1. C12H8Eu2N4O14 (C2/c): r2SCAN+rVV10 electron effective mass along c 13 m_e
2. Cr4O3F9 (P1): r2SCAN+U conduction-band effective mass at 29° from [01−1] 3.7 m_e, electron mass 4° off the a-axis 17 m_e
3. K2SeI2Br4 (I4/m): r2SCAN+rVV10 in-plane (ab) electron effective mass 0.73 m_e, electron effective mass along c 0.36 m_e
4. Rb2Li2USe4 (rubidium lithium uranium selenide) (C2/m): r2SCAN+rVV10 electron mass 3° off the a-axis 3.4 m_e, electron effective mass m_e* along the b direction 24 m_e, electron effective mass at 3° from c* 28 m_e